[DFT-PBEsol] ordered Mg₀.₂₅Cd₀.₇₅S (P3m1), -1.5% [0001] uniaxial strain: lowest optical phonon at the zone centre (negative if imaginary) = 34.70 cm⁻¹, mean electronic relative permittivity = 5.615, long-wavelength refractive index (mean over directions) = 2.370, birefringence (extraordinary less ordinary index) = -0.013
[DFT-HSE06] AlRhTa (Imma): lowest optical phonon at the zone centre (negative if imaginary) = -46.93 cm⁻¹
[PET-OMAD-S+D3(BJ) (machine-learned potential)] BGaP₂ (P3m1), (0001)-plane biaxial strain: -1.5%: lowest optical phonon at the zone centre (negative if imaginary) = 53.01 cm⁻¹
[HISS] ordered CuIn₀.₅Al₀.₅S₂ (I-42m), -1.5% [001] uniaxial strain: lowest optical phonon at the zone centre (negative if imaginary) = 80.33 cm⁻¹
[DFT-HSE06] Rb2CrBr4 (I4/mmm), on the lattice of Rb2CrCl4: lowest optical phonon at the zone centre (negative if imaginary) = 48.13 cm⁻¹
[rev-vdW-DF2] HfPdZn₂ (P4/mmm): lowest optical phonon at the zone centre (negative if imaginary) = 75.32 cm⁻¹
[DFT-r2SCAN] Hf₂OSn₂ (P-3m1): lowest optical phonon at the zone centre (negative if imaginary) = 39.04 cm⁻¹
[DFT (LDA)] Ca₂O₄Pd (Cmmm): lowest optical phonon at the zone centre (negative if imaginary) = 129.0 cm⁻¹
[DFT-PBEsol] AgAlAu₂ (Cmmm): lowest optical phonon at the zone centre (negative if imaginary) = -40.61 cm⁻¹
[PET-MAD-S 1.6 (machine-learned potential)] MgPb₂SnTe₄ (P2/m): lowest optical phonon at the zone centre (negative if imaginary) = 29.42 cm⁻¹
[DFT-PBEsol] O₃PbZr (R-3c): lowest optical phonon at the zone centre (negative if imaginary) = -79.11 cm⁻¹
[DFT-r2SCAN] ordered In₀.₇₅Ga₀.₂₅As₀.₇₅Sb₀.₂₅ (R3m): lowest optical phonon at the zone centre (negative if imaginary) = 35.45 cm⁻¹, mean lattice thermal conductivity at 300 K = 18.61 W/(m K), lattice thermal conductivity across the c axis at 300 K = 19.48 W/(m K), lattice thermal conductivity along the c axis at 300 K = 16.87 W/(m K), mean lattice thermal conductivity at 300 K with a single isotope of each element = 18.70 W/(m K)